| Crystal | Symmetry | System | Functional | Remark | ⁶⁹Ga isotropic hyperfine coupling [MHz] | Dipolar hyperfine coupling T(⁶⁹Ga) (A∥ = A<sub>iso</sub> + 2T) [MHz] |
|---|---|---|---|---|---|---|
| InGaZnO<sub>4</sub> | P2/m, #10 | N<sub>O</sub>–Al<sub>Ga</sub> pair, Ga and Zn ordered in rows, charge +2, spin 1/2, on the O site with 2 Ga and 2 Zn at a mean 1.99 Å, about Cs symmetry, nucleus: Ga with 5 O at 1.87 to 2.17 Å, 4.23 Å from the atom with the most spin, mean of 2 alike | PBEsol on HSE06 geometries | the isotropic part lacks core polarization | -3.38 | 0.17 |
| GaN | - | Fe<sub>i</sub> center, charge +3, spin 5/2, about C3v symmetry, nucleus: Ga with 4 N at 1.88 to 2.06 Å and 1 Fe at 2.54 Å, 2.54 Å from the atom with the most spin, mean of 3 alike | PBEsol on HSE06 geometries | the isotropic part lacks core polarization | -3.33 | -0.76 |